Computed values

Within r²SCAN, Li2Lu3Ge3 (No. 63) is found to have an electronic DOS at the Fermi energy of 0.24 per eV per atom.
Cu3O4 (No. 14) was studied in r²SCAN, where its mean Bader atomic volume of copper equals 9.2 Å³ and its mean Bader atomic volume of oxygen equals 10.8 Å³.
Within r²SCAN, Sm3Ir (No. 62) is found to have a minimum samarium–iridium bond distance d_min of 2.80 Å.
LiGaCr4Se8 (No. 216) was studied in r²SCAN, where its net magnetization equals 0.86 Bohr magnetons per atom.
hexagonal ScRuSi was studied in r²SCAN, where its interband part of Im ε(ω) at a photon energy of 3 eV equals 23 and its interband part of Im ε(ω) at a photon energy of 5 eV equals 9.6.
Within r2SCAN+rVV10, Sr3Bi2O (No. 63) is found to have a K_0 of 39 GPa.
Within r²SCAN, ZrTi2Rh2In3 (No. 38) is found to have a ΔH_f of -0.58 eV per atom.
Within r2SCAN shifted to the HSE06 gap, SrPt2S4 (No. 11) is found to have a refractive index at 589 nm for light polarized nearly perpendicular to the ab plane of 3.03, a refractive index n along [010] at λ = 589 nm of 3.20 and a n (λ = 589 nm, E at 7° to a) of 3.42.
Within r²SCAN, AgAu2Cd4 (R-3m) is found to have a color coordinate L* of 89, a colour parameter a* of 8, a CIELAB b* of 15 and a C* of 17.
TlFeOsO6 (No. 149) was studied in r2SCAN+U, where its λ at the reflectance dip equals 480 nm and its reflectance at the dip equals 24 %.
Zr3RhPt2In2Al (No. 38) was studied in r²SCAN, where its electronic DOS at the Fermi energy equals 0.38 per eV per atom.
Within r2SCAN+U+rVV10, Tl2MgMnBr6 (No. 14) is found to have a main component V_zz of the EFG tensor at Mn of -0.39 ×10²¹ V/m², a η of the EFG at Mn of 0.61, an abs(C_Q) for Mn of 3.15 MHz and a highest ν_NQR(Mn) of 0.888 MHz.